With ωB97X-D3(BJ), we obtain for gaseous NbO2Br⁻ (doublet, anion of: bromodioxoniobium) a central atom–ligand distance d(Nb–O) of 1.742 angstrom, a Nb-Br internuclear distance of 2.566 angstrom, a Br–Nb–O interatomic angle of 120 ° and an angle O-Nb-O of 112 °.